Calculated properties

1. YTaN2 (Pnma), Ti substituting for Y, 1 in 8: r2SCAN meta-GGA electronic DOS in a window of about ±0.4 eV centered on the Fermi energy 0.223 states/eV per atom
2. CaYNi2As2 (P-3m1), neutral As vacancy, 24-atom cell: SCAN electronic DOS in a window of about ±0.4 eV centered on the Fermi energy 0.531 states/eV per atom
3. Au2Nb (P6/mmm), aluminum replacing niobium (Al_Nb), 1 out of 9: PBEsol+D3(BJ)+SOC electronic DOS in a window of about ±0.4 eV centered on the Fermi energy 0.397 states/eV per atom
4. SrCu3O4 (Pm-3n): HSE06 hybrid DFT electronic DOS in a window of about ±0.4 eV centered on the Fermi energy 0.323 states/eV per atom
5. AsPd2Ru2Sb (P-4m2): MS-B86bl electronic DOS in a window of about ±0.4 eV centered on the Fermi energy 0.550 states/eV per atom, enthalpy of mixing ΔH_mix from the F-43m end members RuPdSb and RuPdAs 10.82 meV per atom
6. Y5Si3 (P63/mcm), Ta substituting for Y (15-fold site), 1 in 20: mBEEF electronic DOS in a window of about ±0.4 eV centered on the Fermi energy 0.558 states/eV per atom
7. BaAg3In4 (P4/mmm): optPBE-vdW electronic DOS in a window of about ±0.4 eV centered on the Fermi energy 0.438 states/eV per atom
8. AgMo7 (C2/m): WC electronic DOS in a window of about ±0.4 eV centered on the Fermi energy 0.736 states/eV per atom
9. AlBaO8P2 (P-3m1): r2SCAN meta-GGA electronic DOS in a window of about ±0.4 eV centered on the Fermi energy 0.500 states/eV per atom, arithmetic mean of the Voigt and Reuss shear moduli 48.40 GPa, E_VRH 121.9 GPa, elastic modulus C11 208.5 GPa, elastic modulus C12 91.10 GPa, elastic modulus C13 40.53 GPa
10. HfTi2In (P4/mmm): DFT (PBEsol) electronic DOS in a window of about ±0.4 eV centered on the Fermi energy 1.155 states/eV per atom
11. C2N3Nb3V2 (P3m1), tantalum replacing niobium (Ta_Nb) (site 1 of 3), 1 out of 12: HISS electronic DOS in a window of about ±0.4 eV centered on the Fermi energy 0.364 states/eV per atom
12. Ge2RuZr2 (P4/mbm): r²SCAN+rVV10+SOC electronic DOS in a window of about ±0.4 eV centered on the Fermi energy 0.390 states/eV per atom
13. ordered Zr0.8Ti0.2N (R-3m): DFT (PBEsol) electronic DOS in a window of about ±0.4 eV centered on the Fermi energy 0.347 states/eV per atom
14. ordered PtSe1.6Te0.4 (P3m1), chlorine replacing selenium (Cl_Se) (site 2 of 8), 1 out of 32: DFT-LDA electronic DOS in a window of about ±0.4 eV centered on the Fermi energy 0.352 states/eV per atom
15. AuCa2Ge4Pt3 (P-4m2), neutral boron interstitial (B_i), 30-atom host supercell: HSE06 hybrid DFT electronic DOS in a window of about ±0.4 eV centered on the Fermi energy 0.327 states/eV per atom
16. CsCo2Se2 (I4/mmm), Zn substituting for Co, 25% Zn: WC electronic DOS in a window of about ±0.4 eV centered on the Fermi energy 0.660 states/eV per atom
17. In2Ga3Sb5 (F222), As substituting for Sb (next to 4 Ga and 2 Sb), 1 in 15: DFT (PBEsol) electronic DOS in a window of about ±0.4 eV centered on the Fermi energy 0.410 states/eV per atom
18. hafnium indium carbide (Hf2InC) (R3m), zirconium replacing hafnium (Zr_Hf) (site 1 of 2), 1 out of 14: HSE06 hybrid DFT electronic DOS in a window of about ±0.4 eV centered on the Fermi energy 0.222 states/eV per atom
19. NiAs-type titanium monosulfide, indium replacing titanium (In_Ti), 1 out of 18: rMS-RPBEl electronic DOS in a window of about ±0.4 eV centered on the Fermi energy 0.574 states/eV per atom
20. La2MoSTe4 (Pm): optB88-vdW electronic DOS in a window of about ±0.4 eV centered on the Fermi energy 0.691 states/eV per atom
21. CaCo6Sb4 (P-6m2), germanium replacing antimony (Ge_Sb) (9-fold site), 1 out of 12: DFT (PBEsol) electronic DOS in a window of about ±0.4 eV centered on the Fermi energy 0.827 states/eV per atom, near-E_F spin polarization -5.10 %
22. AgAl5Ti2 (P4/mmm), iron replacing aluminum (Fe_Al) (next to 8 Al and 4 Ti), 1 out of 20: HSE03 electronic DOS in a window of about ±0.4 eV centered on the Fermi energy 0.346 states/eV per atom, near-E_F spin polarization 1.09 %, total spin magnetic moment of the cell 2.447 μB, largest local magnetic moment (spin contribution) 2.955 μB
23. CCrFe2Ga (P4/mmm), neutral carbon vacancy (V_C), 30-atom host supercell: r²SCAN+rVV10 electronic DOS in a window of about ±0.4 eV centered on the Fermi energy 0.666 states/eV per atom, near-E_F spin polarization -28.67 %, total spin magnetic moment of the cell 39.65 μB, largest local magnetic moment (spin contribution) 2.533 μB
24. Ir7Nb (Fm-3m), nickel replacing iridium (Ni_Ir) (next to 12 Ir), 1 out of 28: HSE06 hybrid DFT electronic DOS in a window of about ±0.4 eV centered on the Fermi energy 0.539 states/eV per atom